{"formula": "TaTe2", "case": "sheet", "xc": "PBE", "remark": "without LO-TO splitting", "highest optical phonon frequency at Γ [cm^-1]": 216}